Ca9CdO10 in C2/m, Li on Cd's site by r2SCAN with HSE06 band edges (remark: further charges may be stable) -> number of unpaired spins in charge state 0 1, number of unpaired spins in charge state -1 0.00